First-principles data

According to MACE-MPA-0 (machine-learned potential), intermetallic RuIr<sub>2</sub> (No. 63) has an E<sub>form</sub> of -0.02 eV atom⁻¹.
According to Hartree-Fock, Ba2RhTaO6 (Fm-3m) has an atomic volume of 13.6 Å³ per atom.
According to hybrid DFT (HSE06), the strontium copper silicide SrCuSi (No. 194) has a wavenumber of the lowest-lying optical phonon at the Brillouin zone centre (negative if imaginary) of 82.58 cm⁻¹.
According to DFT (PBEsol), RbK2H2F (I4/mmm) has a θ<sub>D</sub>^el of 271.1 K.